crystal & symmetry & system & functional & remark & result \\
\hline
monoclinic InGaZnO$_{4}$ & #10 & Si–Zn defect pair (Si$_\text{Ga}$–Zn$_\text{Ga}$), ordered rows of gallium and zinc, defect charge 0 & DFT-r2SCAN & - & net atomic charge from Bader analysis for one Zn atom 2.8 Å from the center of the defect 1.34 e; net atomic charge from Bader analysis for one O atom 2.9 Å from the center of the defect -1.29 e; net atomic charge from Bader analysis for one Zn atom 2.9 Å from the center of the defect 1.33 e; net atomic charge from Bader analysis for one O atom 3.0 Å from the center of the defect -1.29 e; net atomic charge from Bader analysis for one O atom 3.2 Å from the center of the defect -1.49 e; net atomic charge from Bader analysis for one O atom 3.5 Å from the center of the defect -1.29 e \\
hydroxylated wurtzite ZnO(0001), with 5.6 bridging OH per nm² & - & surface Zn atom (bonded to 3 O, and to Cl of the adsorbate; 1.3 Å below the adsorbate-free surface's top heavy atom; one of 2 alike) beside the adsorbed product of the step O-H* + HfCl4 → O-HfCl3* + HCl, coverage 0.92 per nm² & r2SCAN on r2SCAN+rVV10 geometries & the slab has an unscreened polarization field; the product may have lower forms & atoms-in-molecules (AIM) charge on Zn in the ground state 1.25 e; atoms-in-molecules (AIM) charge on Zn with the core vacancy present and its charge counted 1.83 e; initial-state Zn 2p3/2 CLS range over like atoms (max − min) 0.15 eV \\